Compound, Symmetry, Case, Functional, Remark, Result
CoPt3Ni2, C2/m, "(100) surface, 12.9 Å film", DFT (PBEsol), -, magnetic moment per atom 0.74 μB per atom
Ti5TaSb2, No. 115, "neutral tantalum-on-titanium antisite defect (Ta_Ti) (site 1 of 2), 32-atom supercell, elemental reference states", DFT (PBEsol), -, formation energy 0.55 eV
TaNb2W3C3, No. 156, "neutral tungsten vacancy (V_W) (site 1 of 3), supercell of 36 atoms", hybrid DFT (HSE06), -, D(E) averaged from about 0.4 eV below to about 0.4 eV above E_F 0.299 states/eV per atom
SrHOI, No. 186, -, DFT (r2SCAN), -, E_f -2.08 eV/atom
AuCr4GaS8, No. 216, "neutral sulfur vacancy (V_S) (next to 1 Au and 3 Cr), supercell of 28 atoms", DFT (PBEsol), not the ground state, D(E) averaged from about 0.4 eV below to about 0.4 eV above E_F 0.291 states/eV per atom; spin polarisation in the vicinity of the Fermi level -21.45 %; total magnetization of the cell 24.09 Bohr magnetons; max. atomic spin moment m_s 2.852 Bohr magnetons
Ni4AgAl5, No. 123, -, MACE-MPA-0 (machine-learned potential), -, E_f -0.53 eV/atom
Y2Pd2Si, No. 12, -, MS-B86bl, -, D(E) averaged from about 0.4 eV below to about 0.4 eV above E_F 0.613 states/eV per atom
InAl2As3, No. 1, "neutral aluminum-on-indium antisite defect (Al_In) (site 2 of 2), 24-atom supercell, elemental reference states", DFT-LDA, doubtful: it includes the strain energy of another functional's geometry, formation energy -0.54 eV
Fe3Co2, P4/mmm, "(110) surface, 7.9 Å film", hybrid DFT (HSE06), -, D(E) averaged from about 0.2 eV below to about 0.2 eV above E_F 0.228 states/eV per atom; spin polarisation in the vicinity of the Fermi level -5.98 %; max. atomic spin moment m_s 3.334 Bohr magnetons
ZrTaSi, No. 129, "neutral zirconium vacancy (V_Zr), supercell of 24 atoms", hybrid DFT (HSE06), -, D(E) averaged from about 0.4 eV below to about 0.4 eV above E_F 0.444 states/eV per atom
ZrGaAl, Pnma, "neutral Zr-on-Ga antisite, 24-atom cell", DFT (PBEsol), -, D(E) averaged from about 0.4 eV below to about 0.4 eV above E_F 0.456 states/eV per atom
ordered PtSe0.25S1.75, No. 6, -, PET-OMAD-S (machine-learned potential), doubtful: it includes the strain energy of another functional's geometry, mixing enthalpy with respect to R-3m PtS2 and R-3m PtSe2 2.847 meV atom⁻¹
ordered Zr0.5Ti0.5N, No. 164, "neutral titanium-on-zirconium antisite defect (Ti_Zr) (site 2 of 2), supercell of 48 atoms", HISS, -, D(E) averaged from about 0.4 eV below to about 0.4 eV above E_F 0.301 states/eV per atom
Mg9AgIn2, No. 123, "indium-site mercury (Hg_In), site fraction 1/8", SCAN+rVV10, -, D(E) averaged from about 0.4 eV below to about 0.4 eV above E_F 0.391 states/eV per atom
(001) Sc2TiMnSi2 surface, No. 115, t_film = 14.1 Å, DFT (PBEsol), -, magnetic moment per atom 0.17 μB per atom
In2Al2N3Sb, No. 6, "neutral indium vacancy (V_In) (site 2 of 4), 32-atom supercell, elemental reference states", DFT (PBEsol), doubtful: a reported test of magnetic order or of stability may not show what is said of it, formation energy 1.00 eV